Computed values

Crystal  Functional  Remark  Gibbs adsorption energy within the harmonic approximation at 200 °C and 10 Pa [eV]  Gibbs adsorption energy within the harmonic approximation at 300 °C and 10 Pa [eV]  Gibbs adsorption energy within the harmonic approximation at 400 °C and 10 Pa [eV]
Al(CH3)2F on Mo(110)  RPBE//rev-vdW-DF2  the same calculation in rev-vdW-DF2 missed its lab check on binding energies; a pose with a barely broken bond is lower; some starts fell apart, so it may be short-lived  0.53  0.81  1.09
C2H2 adsorbed on Mo/Si-terminated tetragonal MoSi2(110)  rev-vdW-DF2  this method missed its lab check on binding energies  -1.82  -1.55  -1.29
SiH3OC(CH3)(CHC(CH3)(O))/Ru(10-11)  optB88-vdW//rev-vdW-DF2  the same calculation in rev-vdW-DF2 missed its lab check on binding energies; a lower, chelated state may have been missed; some starts fell apart, so it may be short-lived  0.12  0.39  0.66